When the surface reaction CH3C(O)2CHC(CH3)O(ads) → acac(ads) + O(ads) on Rh(211) (acac: acetylacetonate) is calculated with r²SCAN+rVV10//rev-vdW-DF2 (remark: the same calculation in rev-vdW-DF2 missed its lab check; the slab's lower magnetic state isn't used), the activation barrier relative to the adsorbed reactant is 0.56 eV.
We ran harmonic transition-state theory on rev-vdW-DF2 on the surface reaction AlH2I* → AlH2* + I* on the Al-terminated γ-TiAl(110) surface (remark: this method missed its lab check on barriers; a bond is so stretched that an adsorbate may be little more than its pieces) and found that its log10(k1/s⁻¹), forward step, T = 200 °C is 8.6, its log10(k1/s⁻¹), forward step, T = 300 °C is 9.4 and its log10(k1/s⁻¹), forward step, T = 400 °C is 9.9.
When a Zn atom (bonded to 4 O; 2.10 Å from the defect) at an O vacancy (charge +2; the missing O was bonded to 1 Ga and 2 Zn; nearest metals Zn at 1.9 Å, Zn at 2.1 Å, Ga at 2.6 Å, Ga at 3.1 Å and Zn at 3.2 Å) in non-crystalline In–Ga–Zn oxide with [In]:[Ga]:[Zn] = 1:1:2 is calculated with LAK on r²SCAN geometries (remark: such values missed their lab check; a learned potential made the glass), the C_Q (e²qQ/h) of ⁶⁷Zn is -21.7 MHz.
When N at an interstitial site (N_i) in 3C-carborundum (3C polytype, charge +2, spin 1/2, about C2v symmetry, nucleus: Si with 4 C at 1.84 to 1.89 Å, 2.65 Å from the atom with the most spin, mean of 2 alike) is calculated with r²SCAN on HSE06 geometries (remark: the isotropic part lacks core polarization), the ²⁹Si isotropic hf coupling (Axx + Ayy + Azz)/3 is -53.9 MHz and the A_dip(²⁹Si) (A∥ = A_iso + 2A_dip) is -13.8 MHz.
When W_i in amorphous WN (inserted into the largest voids, then relaxed, average over sites) is calculated with PBEsol on r²SCAN geometries (remark: not checked against measurements; a learned potential made the glass), the incorporation energy with respect to bulk W is 0.21 eV.
We ran r²SCAN on an O atom (bonded to 1 In and 3 Zn; 3.35 Å from the defect) at an O vacancy (charge 0; the missing O was bonded to 2 In and 3 Zn; nearest metals Zn at 1.7 Å, In at 2.0 Å, Zn at 2.2 Å, Zn at 2.6 Å and In at 2.6 Å) in a-InZnO (In:Zn = 1:1) (remark: not checked against measurements; a learned potential made the glass; with the core hole its sign may differ) and found that its ΔEB(O 1s, initial state) with respect to the pristine-film O average is -0.01 eV and its O 1s BE shift (initial state only, same atom, defective minus pristine) is 0.15 eV.
When an N atom (bonded to H and 2 C, and to Al of the surface) of intact adsorbed HNMe2 on clean α-Al2O3(0001) slab (adsorbed at an areal density of 0.73/nm²) is calculated with HSE06 ΔSCF on r²SCAN+rVV10 geometries (remark: not checked against measurements), the core-level N 1s binding-energy shift (relative to N bonded to H and 2 C in gaseous HNMe2) is 1.51 eV.
We ran ωB97M-V/C-PCM//B3LYP-D4 on the breaking of the Si-Ge bond in a cluster model of SiGe, Si(GeH3)3-GeH3, on reaction with F⁻ in the aqueous phase (3 additional explicit water molecules, 1 M etchant, associative mechanism) (remark: this method missed its lab check; the change with temperature is unreliable; ωB97M-V's barriers for Ge and SiGe are far above those from measured etch rates) and found that its log₁₀(k_TST/s⁻¹) per bond (80 °C, [etchant] = 1 M) is -2.5.